Formula; Symmetry; Functional; Result
tetragonal intermetallic RhPdAl; I4mm, #107; r2SCAN; "real dielectric function ε1(633 nm) -8.0; ε″(633 nm) 19"
monoclinic strontium gallium tin phosphide Sr2GaSnP; P21/m, #11; r2SCAN+rVV10; "small-sphere absorption in water over the 400–700 nm range 14 μm²/μm³; small-sphere absorption in water over the 700–1350 nm range 3.8 μm²/μm³"